First-principles data

Crystal & Symmetry & System & Theory & Triaxial modulus 3B (three times the bulk modulus) [GPa] \\
\hline
zinc(II) oxide (ZnO) & P6$_{3}$mc, No. 186 & wurtzite structure, in hydrostatic tension & DFT (r2SCAN) & 450 \\